Crystal & Case & Method & Remark & Most stable defect charge state with the Fermi energy at the valence-band maximum of GaN [e] & Thermodynamically stable charge state at E$_{F}$ = E$_{CBM}$ in GaN [e] \\
\hline
•N≡Ga3 dangling bond with an added F, near the interface of Si$_{3}$N$_{4}$ on polar-face GaN & 1.0 Å into the GaN from interface 2, the N face, (000-1), of GaN against Si3N4 & HSE06 & one site in one model; shallow levels aren't counted; a lower structure may be missing; the passivant doesn't stay bonded at the defect; the defect moves or rebonds away from this site; a nearby site is lower; a lower state of another sort isn't counted; its depth differs with its charge & 0.00 & -2 \\